crystal  symmetry  functional  remark  alloy formation enthalpy from the Fm-3m parent compounds TaC and ZrC [meV per atom]
ZrTaC$_{2}$  P4/mmm  revTPSS  doubtful: it includes the strain energy of another functional's geometry  0.335
Zr$_{3}$TaC$_{4}$  Pm-3m  LAK  doubtful: it includes the strain energy of another functional's geometry  -15.62